DFT results

compound; case; functional; remark; dopant solution energy with corundum Al2O3 and monoclinic HfO2 as reservoirs [eV per Al]; doping-induced change in the vacuum level difference (dopant-side surface minus opposite surface) [eV]
a free-standing (111) film of 6 cation layers cut from monoclinic (P21/c) HfO2; bare, doped with 2 Al for Hf and 1 O vacancy per 49 Å² cell, dopants in the second cation layer; LDA on r2SCAN+rVV10 geometries; not checked against measurements; 1.252; -0.17